Calculated properties

Formula & Symmetry & Theory & Result \\
\hline
K2NaPuO5 & Immm & r²SCAN & hole effective mass along the b axis 2.6 mₑ; a-axis hole mass m_h,a 4.9 mₑ; m_h* (∥ c) 12 mₑ \\
MgInMoF6 & P-31c & r2SCAN+U & hole effective mass in the ab plane 2.8 mₑ; m_h* (∥ c) 1.9 mₑ \\